B3LYP-D4/C-PCM predicts that the water-phase oxidation of Si-Si in the silicon model cluster SiH(SiH3)(OH)-SiH3 by H2O2 with the F⁻ anion (3 further explicit waters, etchant at 1 mol/L, its parts already together, multistep oxidation) (remark: this method missed its lab check) has a Gibbs free energy increase at 25 °C between the two points that define the ωB97M-V barrier of 67.4 kJ/mol.

B3LYP-D4/C-PCM predicts that the breaking of the Si-O bond in a cluster model of SiO2, SiF3-OSi(OH)3, on reaction with H3PO4 in the aqueous phase (no further explicit waters, etchant at 1 mol/L, associative path) (remark: this method missed its lab check) has a Gibbs free energy increase at 25 °C between the two points that define the ωB97M-V barrier of 46.6 kJ/mol.

B3LYP-D4/C-PCM predicts that the aqueous cleavage of the Hf-O bond of Hf(OH)3-OTi(OH)3 (a cluster model of doped or mixed HfO2) by acid hydrolysis with H3O⁺ (3 further explicit waters, etchant at 1 mol/L, hydrolysis) (remark: this method missed its lab check; the metal has fewer neighbors than in many solids, so may react far more easily than its film; the metal may hold too few waters; ωB97M-V's barriers on metals are below measured ones; forms with a further bridge, which can be much lower, were left out) has a Gibbs free energy increase at 25 °C between the two points that define the ωB97M-V barrier of 82.2 kJ/mol.

B3LYP-D4/C-PCM predicts that the aqueous cleavage of the Ge-Ge bond of Ge(GeH3)(OH)2-GeH3 (a cluster model of germanium) by HF (4 further explicit waters, etchant at 1 mol/L, associative path) (remark: this method missed its lab check; ωB97M-V's barriers for Ge and SiGe are far above those from measured etch rates) has a Gibbs free energy increase at 25 °C between the two points that define the ωB97M-V barrier of 140.3 kJ/mol.

B3LYP-D4/C-PCM predicts that F⁻-mediated splitting of GaCl2(H2O)-OGa(OH)2(H2O) (Ga2O3 model cluster) at its Ga–O bond under aqueous conditions (3 further explicit waters, etchant at 1 mol/L, a path on which the metal first binds the new group) (remark: this method missed its lab check; the metal has fewer neighbors than in many solids, so may react far more easily than its film; the metal may hold too few waters; ωB97M-V's barriers on metals are below measured ones; forms with a further bridge, which can be much lower, were left out) has a Gibbs free energy increase at 25 °C between the two points that define the ωB97M-V barrier of 32.7 kJ/mol.

B3LYP-D4/C-PCM predicts that Si-N scission by HF with HCl (aqueous, SiCN modeled as the cluster Si(CH3)(OH)2-NHSiH3) (3 further explicit waters, etchant at 1 mol/L, its parts already together, associative path) (remark: this method missed its lab check; ωB97M-V's Si-N barriers are far below those from measured etch rates) has a Gibbs free energy increase at 25 °C between the two points that define the ωB97M-V barrier of 39.6 kJ/mol.

B3LYP-D4/C-PCM predicts that the aqueous cleavage of the Si-Si bond of SiH(OSiH3)2-SiH3 (a cluster model of silicon's native oxide) by HF with H3O⁺ (3 further explicit waters, etchant at 1 mol/L, its parts already together, associative path) (remark: this method missed its lab check) has a Gibbs free energy increase at 25 °C between the two points that define the ωB97M-V barrier of 145.2 kJ/mol.

B3LYP-D4/C-PCM predicts that the aqueous cleavage of the Si-O bond of SiF3-OSi(OH)3 (a cluster model of SiO2) by acid hydrolysis with H3O⁺ (1 further explicit water, etchant at 1 mol/L, associative path) (remark: this method missed its lab check; a lower path may exist; with so few waters the barrier may be far off) has a Gibbs free energy increase at 25 °C between the two points that define the ωB97M-V barrier of 109.6 kJ/mol.

B3LYP-D4/C-PCM gives Si-N bond scission by aqueous HF in Si(NH2)3-NH2 (a model cluster for Si3N4) (4 further explicit waters, etchant at 1 mol/L, associative path) (remark: this method missed its lab check; ωB97M-V's Si-N barriers are far below those from measured etch rates) a Gibbs free energy increase at 25 °C between the two points that define the ωB97M-V barrier of 14.0 kJ/mol.